Calculated properties

Within PBEsol, rhombohedral PbSSeSn (R3m) is found to have a directional harmonic mean hole mass ⟨1/m$_h$*⟩⁻¹ of 0.576 mₑ.